Ta2NbCo3Ge2Si in Amm2 by DFT-PBEsol => spin polarisation near the Fermi level -3.64 %, largest spin moment on one atom 0.338 μB, energy of mixing from Nb3Co3Ge2Si and Ta3Co3Ge2Si in the P-62m structure -1.408 meV/atom
L12 PtNi₃, (111) face, t_film = 10.6 Å by DFT-PBEsol => spin polarisation near the Fermi level -71.02 %, largest spin moment on one atom 0.760 μB
MgMnGe in P4/nmm, (001) surface, 6.4 Å film by DFT-PBE (remark: doubtful) => spin polarisation near the Fermi level -48.27 %
rutile CrO2 in P42/mnm, (001) surface, 7.2 Å film by DFT-PBEsol (remark: doubtful: the average over energy may be far from the value at the Fermi level itself, and can even change the other way) => spin polarisation near the Fermi level 86.49 %
Heusler VCo₂Sn by DFT-PBEsol (remark: doubtful: the average over energy may be far from the value at the Fermi level itself, and can even change the other way) => spin polarisation near the Fermi level 47.37 %
Fe₃Co₃NiPd₂ in P31m, no. 157, (101̄0) face, t_film = 7.7 Å by DFT-PBEsol => spin polarisation near the Fermi level -72.56 %
bcc Fe in Im3̄m, no. 229, (001) face, t_film = 7.0 Å by DFT-PBEsol (remark: doubtful) => spin polarisation near the Fermi level -24.24 %
Co₂FeAl in Fm3̄m, no. 225, Ni incorporated on the Fe sublattice (Ni_Fe), substituted fraction x = 1/8 by DFT-PBE (remark: doubtful: the average over energy may be far from the value at the Fermi level itself, and can even change the other way) => spin polarisation near the Fermi level -9.26 %
Fe₃Co₂Ni in P4/mmm, no. 123, (110) face, t_film = 4.1 Å by DFT-PBE (remark: doubtful) => spin polarisation near the Fermi level -52.70 %
SbVSe₄ in P2/m, no. 10, two-dimensional structure, 1 ML by optB86b-vdW (remark: doubtful) => spin polarisation near the Fermi level 35.42 %
NbCo2Ni in P4/mmm, Zr substituting for Nb, 25% Zr by DFT-PBEsol (remark: doubtful: the average over energy may be far from the value at the Fermi level itself, and can even change the other way) => spin polarisation near the Fermi level -38.30 %
Al, slab model of the (0001) surface, approx. thickness 12 Å, Co instead of the outermost Al by DFT-PBEsol => spin polarisation near the Fermi level -50.19 %, largest spin moment on one atom 1.223 μB
L12 MnZn₃, (111) face, t_film = 8.8 Å by DFT-PBE (remark: not the ground state; doubtful) => spin polarisation near the Fermi level -26.55 %
TiCrTe₄ in C2/m, no. 12, two-dimensional structure, 1 ML by rev-vdW-DF2 (remark: doubtful) => spin polarisation near the Fermi level 29.75 %
FePtNi₂ in Pmmm, no. 47, (110) face, t_film = 6.2 Å by DFT (LDA) => spin polarisation near the Fermi level -52.04 %, largest spin moment on one atom 2.843 μB
ScVTe10 in Amm2, sheet, 2 layers by DFT (LDA) => spin polarisation near the Fermi level 44.22 %, largest spin moment on one atom 0.854 μB
Cu3Au-type MnPt₃, (111) face, t_film = 11.2 Å by PW91 => spin polarisation near the Fermi level 6.69 %, largest spin moment on one atom 4.067 μB
VFeCoGe in F4̄3m, no. 216 by DFT-PBE (remark: doubtful: the average over energy may be far from the value at the Fermi level itself, and can even change the other way) => spin polarisation near the Fermi level 53.96 %
awaruite (Ni₃Fe), (111) face, t_film = 8.1 Å by PW91 (remark: doubtful) => spin polarisation near the Fermi level -63.41 %
L10 FePt, (110) face, t_film = 11.4 Å by DFT-PBE (remark: doubtful) => spin polarisation near the Fermi level -40.13 %
ThCo₂Si₂ in I4/mmm, no. 139, Ga incorporated on the Si sublattice (Ga_Si), substituted fraction x = 1/10 by DFT-PBEsol (remark: doubtful: the average over energy may be far from the value at the Fermi level itself, and can even change the other way) => spin polarisation near the Fermi level 16.65 %
FeSb₂, slab model of the (010) surface, approx. thickness 13 Å, Sn instead of the outermost Sb by DFT-PBEsol (remark: doubtful) => spin polarisation near the Fermi level 7.75 %
PtSeTe in P3m1, no. 156, Cr incorporated on the Pt sublattice (Cr_Pt), substituted fraction x = 1/9 by rev-vdW-DF2 => spin polarisation near the Fermi level 4.35 %, net spin moment of the cell 2.716 μB, largest spin moment on one atom 2.712 μB
Pr₂O₃ in P3̄m1, no. 164, (0001) face, t_film = 5.9 Å by DFT-PBEsol => spin polarisation near the Fermi level 100 %, largest spin moment on one atom 1.882 μB